crystal	system	theory	remark	result
amorphous InGaZnO_x (In/Ga/Zn molar ratio 10/1/1)	O atom (bonded to 3 In and 1 Zn; to 4 In without the defect; 3.85 Å from the defect) at an O vacancy holding two H (charge +2; as one H on metal and a hydroxyl; the missing O was bonded to 3 In and 1 Ga; nearest metals Ga at 1.8 Å, In at 2.2 Å, In at 2.5 Å, In at 2.8 Å and In at 3.6 Å)	r²SCAN	not checked against measurements; a learned potential made the glass; includes a lasting rearrangement of the glass; without the cell's charged background, about 0.2 eV higher per unit of positive charge; with the core hole its sign may differ	initial-state ΔBE(O 1s) vs. the O mean in the defect-free film 0.09 eV; defect-induced initial-state shift in the O 1s binding energy of the same atom 0.10 eV
Si(100)-(2×1) surface made up of H–Si–Si–OH dimers with all OH groups on one side of the row	band of the Mo-O stretch of O bonded to Mo and Si (mixed with the Si-O stretch of O bonded to Mo and Si; one mode per cell) at the reacting site before the step O-H* + O-MoO2Cl* → (O)2MoO2* + HCl (earlier: MoO2Cl2 binds at O-H and loses Cl as HCl), supercell cross-section 1.2 nm²	PBEsol	another conformer than in r2SCAN+rVV10	vibrational frequency in the harmonic approximation 901 cm-1